Simulation summary

At the GAM level, ordered MnCoSi0.5Ge0.5 [#31] (remark: doubtful: it includes the strain energy of another functional's geometry) shows a ΔE_mix vs. Pnma MnCoSi and Pnma MnCoGe of 9.289 meV per atom.